CaAl2SnO6 (R32, no. 155), at 15 GPa by PBE0@PBE -> theoretical smallest direct gap 3.691 eV
ordered AlP0.5Sb0.5 (P-4m2, no. 115) by hybrid DFT (HSE06) -> theoretical smallest direct gap 1.274 eV
LiRh4Au2Cd (Pmmm, no. 47) by DFT (PBE) -> density of states within about 0.2 eV of the Fermi level 1.431 states/eV per atom
SnSi3C2Ge2 (P3m1) by revPBE+D3(BJ) -> bulk modulus 93 GPa
InV2CoH6 (Amm2) by DFT (PBE) -> volume 8.0 Å³ per atom
HfZrO4 (P21/c) by DFT (PBEsol) -> formation energy -3.56 eV per atom
Zn2CdO3 (Cmc21, no. 36) by DFT (PBE) -> lattice constant a 10.23 Å, lattice constant b 5.902 Å, lattice constant c 5.425 Å, density 5.902 g/cm³, mean distance to the nearest neighbour 2.034 Å, shortest distance from O to its first shell of neighbours 1.996 Å
HfZr2TiSi4 (Pm, no. 6), -3% biaxial strain in the (001) plane by LAK (remark: doubtful: the average over energy may be far from the value at the Fermi level itself, and can even change the other way) -> density of states within about 0.4 eV of the Fermi level 0.284 states/eV per atom
TiSiO4 (P2, no. 3), +2.25% uniaxial strain along [010] by PBE0 -> theoretical smallest direct gap 6.457 eV
BaSrHf2O6 (P4/mmm, no. 123), P4/mmm order with 67% unlike pairs by DFT (r2SCAN) -> volume 14.1 Å³ per atom
Hf2ZrTiO8 (Pm), +4.5% biaxial strain in the (010) plane by DFT (PBEsol) (remark: doubtful) -> hole mass (harmonic mean over directions) 1.191 m_e
In2SbAsSeTe5 (Pm, no. 6), +1% biaxial strain in the (001) plane by PBE+D3(BJ) -> longest distance from Te to its first shell of neighbours 3.104 Å, strain normal to the (001) plane -1.321 %
InScZnO4 (R3m) by DFT (PBEsol) -> theoretical smallest direct gap 1.861 eV
21R-SiC (R3m, no. 160) by DFT (PBEsol) -> lattice constant a 3.081 Å, lattice constant c 52.89 Å, density 3.216 g/cm³, mean distance to the nearest neighbour 1.886 Å, shortest distance from C to its first shell of neighbours 1.885 Å, longest distance from C to its first shell of neighbours 1.894 Å; vs measured: a = 3.073, c = 52.78 Å (21R); SiC (alpha, wurtzite, P63mc): density 3.21 g/cm³ (300 K)
ordered Sn0.125Si0.375Ge0.5 (Pmm2, no. 25), -1% biaxial strain in the (001) plane by DFT (PBE) -> lowest optical phonon at the zone centre (negative if imaginary) 57.14 cm⁻¹
ordered Hf0.75Zr0.25O2 (I-42m, no. 121), -1% uniaxial strain along [001] by DFT (PBEsol) -> volume 10.8 Å³ per atom